Simulation summary

At the PBE level, HfOS (space group P213) shows a volume of 15.5 Å³ per atom.
According to r²SCAN, α-potassium acid fluoride has a calculated smallest direct gap of 7.998 eV.